DFT results

## TlC6OF5 [P-1]
r2SCAN+rVV10 results
formation energy per atom: -0.88 eV/atom

## rubidium strontium zinc oxide Rb2SrZn2O4 [C2/m]
r2SCAN shifted to the HSE06 gap results
photon energy hν at the 1 per micron onset of direct absorption: 3.41 eV
computed blueshift of the absorption onset from the bandgap: 0.09 eV
photon energy hν at the 10 per micron onset of direct absorption: 4.49 eV
direct absorption coefficient at 589 nm: 0.00 per μm
ideal solar cell efficiency η (thickness L = 0.5 μm, direct absorption): 1.7 %